[PBEsol] PdPt2NiSiGe (P3m1), 4 + 4 superlattice: enthalpy of formation = -0.51 eV per atom
[PET-OMAD-S (machine-learned potential)] ZrPdPtSi2 (I-4m2, no. 119): enthalpy of formation = -0.91 eV per atom
[PBEsol+DMFT] Ba2TaNbO6 (Pmma, no. 51), 2 + 2 superlattice: calculated energy band gap = 0.00 eV
[r2SCAN] Cu4Sn2BiSb (P-6m2), 2 + 2 superlattice: enthalpy of formation = 0.05 eV per atom
[PBEsol] ScRuGa (Imma, no. 74): Debye temperature ΘD from the average sound velocity = 382.2 K
[MACE-MPA-0 (machine-learned potential)] Ti4CrMoCo2 (Pmma, no. 51), 2 + 2 superlattice: mean atomic volume = 14.0 Å3/atom
[HSE06] Mn (Im-3m, no. 229): calculated energy band gap = 0.00 eV; vs experimental value: Mn (β, P4132): band gap = 0 eV (metallic, no gap)
[BEEF-vdW] FeMoCoPt (P4/mmm, no. 123), 2 + 2 superlattice (remark: doubtful): calculated energy band gap = 0.00 eV